First-principles data

AgCu₅ (space group P6̄2m, hexagonal) by PET-MAD-S 1.6 (machine-learned potential) -> formation energy per atom 0.08 eV/atom
Sr4Sb2S (space group I4/mmm) by DFT (r2SCAN) -> formation energy per atom -1.51 eV/atom
ZrTeClI (space group R3m) by r2SCAN+D3(BJ) -> formation energy per atom -1.09 eV/atom
BaInO₃ (space group Pm3̄m, cubic) by RPA@r2SCAN -> formation energy per atom -1.97 eV/atom
Sc3VRu4 (space group R-3m) by WC (remark: doubtful: it includes the strain energy of another functional's geometry) -> formation energy per atom -0.53 eV/atom
Ag₄ZrTe₄ (space group I4̄2m, tetragonal) by PET-OMat-S (machine-learned potential) -> formation energy per atom -0.37 eV/atom
NiCu₅Sn₂ (space group Pmm2, orthorhombic) by SevenNet-l3i5 (machine-learned potential) -> formation energy per atom -0.04 eV/atom
Sr3GeS (space group Pm-3m) by PBEsol+SOC -> formation energy per atom -0.91 eV/atom
Zn₂GaMg (space group Pmma, orthorhombic) by MS-PBEl (remark: doubtful: it includes the strain energy of another functional's geometry) -> formation energy per atom -0.07 eV/atom
Ba₂IrZnO₆ (space group Fm3̄m, cubic) by DFT-PBEsol -> formation energy per atom -1.87 eV/atom
Hf3ScGe4Sb4 (space group P-1) by PET-OMat-S (machine-learned potential) -> formation energy per atom -0.47 eV/atom
HfTiNb₂Se₂Te₆ (space group P1, triclinic) by r2SCAN+D3(BJ)-ATM (remark: doubtful: it includes the strain energy of another functional's geometry) -> formation energy per atom -0.79 eV/atom
SbAlO₃ (space group Cm, monoclinic) by hybrid DFT (HSE06) -> formation energy per atom -2.14 eV/atom
BaCo2Si (space group P63/mmc) by hybrid DFT (HSE06) (remark: doubtful) -> formation energy per atom -0.29 eV/atom
Nb4WB6 (space group Cmmm) by PET-OMat-S (machine-learned potential) -> formation energy per atom -0.61 eV/atom
Zn₂SeO (space group P4̄m2, tetragonal) by hybrid DFT (HSE06) -> formation energy per atom -1.06 eV/atom
CaZnO₂ (space group Pmmn, orthorhombic) by DFT-PBEsol -> formation energy per atom -2.16 eV/atom
Ti₅V (space group Amm2, orthorhombic) by vdW-DF-C09 (remark: doubtful: it includes the strain energy of another functional's geometry) -> formation energy per atom 0.07 eV/atom
Ba₂Ir₃Pt (space group C2/m, monoclinic) by BLYP (remark: doubtful: it includes the strain energy of another functional's geometry) -> formation energy per atom -0.35 eV/atom
BaAg₂GaSe₄ (space group I4̄2m, tetragonal) by r2SCAN+SOC -> formation energy per atom -0.91 eV/atom
Nb2Co3Al (space group P4/mmm) by DFT (LDA) (remark: doubtful: it includes the strain energy of another functional's geometry) -> formation energy per atom -0.31 eV/atom
Hf₃W₂Se₉Te (space group P3m1, trigonal) by DFT (r2SCAN) (remark: doubtful: it includes the strain energy of another functional's geometry) -> formation energy per atom -0.96 eV/atom
Sc₃ZnN (space group Cmcm, orthorhombic) by DFT-PBEsol -> formation energy per atom -0.97 eV/atom
Nb3CrAl2Ge2 (space group P3m1) by DFT (LDA) (remark: not the ground state; doubtful: it includes the strain energy of another functional's geometry) -> formation energy per atom -0.06 eV/atom